First-principles data

| Crystal | Method | Energy of formation [eV/atom] |
|---|---|---|
| half-Heusler hafnium nickel tin | BEEF-vdW, with its ensemble's spread | -0.56 |